DFT results

r2SCAN+SOC run on AgCu (space group I41/amd) finished: density of states N(E) averaged over approximately EF ± 0.2 eV = 0.282 states/eV per atom, mean magnitude of the group velocity on the Fermi surface = 11.81 10⁵ m/s
PBEsol run on MgSbAs (space group Pna21) finished: bulk modulus K = 38 GPa
PBEsol run on AgMo4 (space group I4/m) finished: room-temperature resistivity = 42.2 μΩ-cm
r2SCAN run on LiNa5TePo2 (space group Imm2) finished: average distance d_avg from Li to the 4 nearest atoms = 3.071 Å
DD-r2SCANH run on Ga3AlN4 (space group P-43m), +2.4% biaxial strain in the (001) plane, other dimensions held finished: calculated energy band gap = 3.59 eV; vs lab value: Al0.25Ga0.75N (alloy, amorphous): optical gap 4.1 eV (film, from transmission cutoff near 300 nm, UV-visible transmission)
PET-MAD-S 1.6 (machine-learned potential) run on Pd6MgSr (space group P4/mmm) finished: elastic constant C44 = 42.30 GPa, polycrystalline Poisson's ratio ν (Hill average) = 0.370, polycrystalline longitudinal sound velocity = 3.918 km s⁻¹, transverse sound velocity vt of the polycrystalline aggregate = 1.780 km s⁻¹, ΘD (elastic) = 233.0 K
PBEsol run on InCu3 (space group Pm-3m) finished: cell volume per atom = 13.6 Å^3/atom
r2SCAN run on Zr4CN3 (space group R-3m) (remark: without LO-TO splitting) finished: top zone-centre optical mode = 594 cm⁻¹